## amorphous SiO2 on β-Ga2O3(001), mean line of the regular Ga atoms inside the β-Ga2O3 in a stack
HSE06 ΔSCF results
remark: one small model of the interface
difference of the Ga 2p binding energy from that of gaseous GaCl3 (the solid's counted from the valence band maximum of β-Ga2O3, and the gas's from the vacuum level): -11.60 eV